DFT results

Task: estimate the DFT-r2SCAN result for substitutional nickel on the gold site in CrPt6Au (P4/mmm, tetragonal) (substituted fraction x = 1/4).
Answer: substitution energy -0.38 eV

Q: What does EV93 give for Zr6RuTe2 (P31m, trigonal)?
A: The density of states within about 0.4 eV of the Fermi level is 0.800 states/eV per atom.